| compound | space group | system | method | remark | CBM effective mass [m₀] | lab value |
|---|---|---|---|---|---|---|
| YAl3B2N6 | P3m1 | at 10 GPa | PBEsol | doubtful | 1.69 | - |
| chalcopyrite BeGeN₂ | - | - | PBEsol | doubtful | 0.37 | - |
| Cs₂CoSeSF | Cm, no. 8 | [11-20] axis strained uniaxially by +2% | r2SCAN+rVV10 | doubtful | 0.90 | - |
| orthorhombic tridymite (silicon dioxide) | C222₁, no. 20 | - | HSE06 | - | 0.57 | SiO2 (amorphous): electron mass 0.5 m_e (film, tunnelling effective mass, thermally grown thin oxide, Fowler-Nordheim tunnelling) |
| Ga₂Al₅P₇ | R3m, no. 160 | [11-20] axis strained uniaxially by +1% | r2SCAN | - | 0.35 | - |
| Mg2Zn2SSe2Te | Amm2 | - | v2-sregTM | - | 0.20 | - |
| Cu2AlInO4 | R-3m | on the lattice of Cu2InGaO4 | HSE06 | - | 0.63 | - |
| Lu2AlNbO7 | Cm | +0.8% biaxial strain in the (001) plane | r2SCAN | doubtful | 2.73 | - |
| ordered Mg₀.₂₅Cd₀.₅Hg₀.₂₅S | I-42m, no. 121 | [100] axis strained uniaxially by +1.6% | LDA | - | 0.12 | - |
| urea (CH₄N₂O) | P-42₁m, no. 113 | at p = 2 GPa | r2SCAN+D3(BJ) | - | 0.76 | - |
| palmierite-type Ba₃Nb₂O₈ | - | - | HSE06 | - | 0.43 | - |
| Pb3Hg2S5 | I4/mmm | - | HISS+SOC | doubtful | 0.22 | - |
| Kr (krypton) | Im-3m, no. 229 | - | HSEsol | - | 0.53 | Kr (solid, Fm-3m): electron mass 0.5 m_e (from Wannier series of methyl iodide impurity, impurity absorption spectra) |
| La₂YAu₃O₆ | C2/m, no. 12 | - | PBEsol | doubtful | 0.42 | - |
| CdH₁₂TeO₉ | R3, no. 146 | - | PBEsol+D3 | doubtful | 1.74 | - |
| Cd3Be5Se4Te4 | R3m | - | r2SCAN | - | 0.20 | - |